Simulation summary

Formula, Space group, Functional, Result
VPt5, P4/mmm, DFT-PBEsol, density 19.40 g/cm³; mean distance to the nearest neighbour 2.682 Å; lattice constant a 2.721 Å; lattice constant c 11.87 Å; mean distance from the V site to its 12 nearest neighbours 2.670 Å
CaCuO2, No. 59, DFT-HSE06, density 4.823 g/cm³; mean distance to the nearest neighbour 2.081 Å; lattice constant a 3.055 Å; lattice constant b 4.992 Å; lattice constant c 6.124 Å; mean distance from the Cu site to its 6 nearest neighbours 2.197 Å